Calculated properties

Sn2GeSi [Ama2], neutral Ge interstitial, 32-atom cell by r2SCAN+SOC → DOS near EF (about ±0.4 eV) 0.151 states/eV per atom
Mg4Pd2Ag3 [P-3m1] by MACE-MPA-0 (machine-learned potential) (remark: without LO-TO splitting) → highest Γ-point phonon frequency 246 cm^-1
Ga6AlP3As4 [Cm], Cd substituting for Ga (site 3 of 6), 1 in 18 by r2SCAN meta-GGA → calculated energy gap between occupied and unoccupied states 0.000 eV
Tl2CdGeSe4 [No. 121], neutral thallium-site vacancy, 32-atom cell, from the pure elements by DFT (PBEsol) → energy of formation 1.10 eV
neodymium ruthenium germanide (NdRu2Ge2) [No. 139], (100)-oriented surface, 4.2 Å film by r2SCAN+rVV10 (remark: doubtful: it includes the strain energy of another functional's geometry) → specific surface energy 2.10 J/m²
Sr3Ca5 intermetallic [No. 166], (11-20)-oriented surface, 6.0 Å film by HSE06 hybrid DFT (remark: doubtful: it includes the strain energy of another functional's geometry) → specific surface energy 0.47 J/m²
Pd8Sn [I4/mmm], (110) surface, 5.9 Å film by DFT (PBEsol) → DOS near EF (about ±0.2 eV) 1.276 states/eV per atom
Hf2VZn intermetallic [No. 123] by HSE06 hybrid DFT → calculated band gap 0.00 eV
AgCuCdSiTe4 [No. 82] by MACE-MPA-0 (machine-learned potential) → C44 19.95 GPa, VRH Poisson's ratio 0.339
PuIn3 intermetallic [No. 221] by HSE06 hybrid DFT → DOS near EF (about ±0.4 eV) 0.868 states/eV per atom, spin polarisation near the Fermi level -5.14 %, maximum local spin moment 5.304 Bohr magnetons
tin platinum sulfide (Sn2PtS6) [No. 12] by rVV10 → calculated minimum direct band gap 1.347 eV
Ag2CdSiS4 [No. 31], silver-site niobium, 1 in 8 by PBEsol+DMFT → largest long-lived d-shell local moment in the paramagnetic state 3.149 Bohr magnetons, largest instantaneous d-shell magnetic moment 3.324 Bohr magnetons
LaIrAuGa2 intermetallic [No. 129], (100)-oriented surface, 4.3 Å film by DFT (PBEsol) → DOS near EF (about ±0.2 eV) 0.494 states/eV per atom
barium strontium platinum boride (Ba2SrPt7B2) [No. 12], neutral barium-site vacancy, 36-atom cell, from the pure elements by r2SCAN meta-GGA → energy of formation 2.00 eV
chromium phosphide (CrP) [No. 109], (100)-oriented surface, 10.5 Å film by DFT (PBEsol) (remark: doubtful) → electron work function 4.82 eV
ZrPd3 intermetallic [No. 139] by r2SCAN+rVV10 → calculated band gap 0.00 eV